Simulation summary

## first transition state in the aqueous cleavage of the Sn-N bond of SnF3-NHSn(OH)3 (a cluster model of the oxidised surface of a nitride of Sn) by HF, 3 further explicit waters, etchant at 1 mol/L, a path on which the metal first binds the new group; at this point: Sn-F forms and 2 H transfers
B3LYP-D4/C-PCM results
d(Sn–N) for the bond to the leaving group: 2.158 Å
magnitude of the unstable-mode frequency: 59 cm^-1
bond-forming Sn–F distance: 3.316 Å
bond angle between the attacking and departing groups: 86 °